Simulation summary

| crystal | symmetry | theory | remark | ΔH_mix relative to Hg4S3Se (Pmn21) and Hg4S3Te (Pmn21) [meV atom⁻¹] |
|---|---|---|---|---|
| monoclinic Hg8S6TeSe | No. 6 | MS1 | doubtful: it includes the strain energy of another functional's geometry | 1.273 |